{"compound": "α-cristobalite SiO2(101) surface with 4.9 single silanol groups per nm²", "system": "band of the O-C stretch of CH3 bonded to O (mixed with the skeletal bend at Si bonded to C and three O; 2 modes per cell) at the reacting site after the step O-H* + SiPh(OMe)3 → O-SiPh(OMe)2* + MeOH, 1.6 nm² cell", "method": "PBEsol", "remark": "the product may have lower forms", "mean internuclear distance r of the bonds taking part in the stretch [angstrom]": 1.433}